lithium palladium sulfide Li$_2$PdS$_2$ (Cmc2$_1$, No. 36) by vdW-DF-C09 -> m$_e$* 0.72 m0
Ba$_4$PbSeI$_2$ (P2/m, No. 10) by TASK -> m$_e$* 0.40 m0
CO$_2$ (P6$_2$22, No. 180) by hybrid DFT (HSE06) -> m$_e$* 1.13 m0
calcium silver gold oxide Ca$_4$AgAuO$_6$ (Cmcm, No. 63), at 20 GPa by DFT-PBEsol (remark: doubtful: the result may have an error that comes from the set-up or the analysis) -> m$_e$* 0.62 m0
HP2-SiS$_2$ by DFT (r2SCAN) -> m$_e$* 0.92 m0
SrAsH (R3m, No. 160), -1.5% biaxial strain in the (0001) plane by r2SCAN+rVV10 -> m$_e$* 0.36 m0
C$_3$H$_7$PO$_2$ (P-1, No. 2), at 1 GPa by rVV10 (remark: doubtful) -> m$_e$* 5.56 m0
scheelite LuVO$_4$ by DFT-PBEsol -> m$_e$* 2.07 m0
CsCrTeO$_6$ (P312, No. 149), at 5 GPa by DFT (r2SCAN) -> m$_e$* 3.18 m0
C$_2$H$_6$Hg (P2$_1$/c, No. 14) by SCAN+rVV10 -> m$_e$* 0.85 m0
sodium nickel chloride Na$_2$NiCl$_5$ (I4mm, No. 107) by DFT (r2SCAN) (remark: doubtful) -> m$_e$* 2.47 m0
Ge$_6$H$_{16}$O$_4$P$_2$ (P-1, No. 2) by vdW-DF-cx (remark: doubtful) -> m$_e$* 0.79 m0
Na$_2$SnCl$_4$I$_2$ (I4/mmm, No. 139) by DFT (r2SCAN) -> m$_e$* 0.39 m0
barium strontium niobium oxide Ba$_3$SrNb$_2$O$_9$ (P-3m1, No. 164), +2.4% uniaxial strain along [11-20] by r2SCAN+rVV10 (remark: doubtful: the result may have an error that comes from the set-up or the analysis) -> m$_e$* 0.85 m0
monoclinic benzene (C$_6$H$_6$) by DFT (LDA) -> m$_e$* 1.23 m0
CTe$_2$ (P4$_2$/mnm, No. 136), at 1.5 GPa by MS2 (remark: doubtful: the gap is so narrow that the bands may be inverted) -> m$_e$* 0.49 m0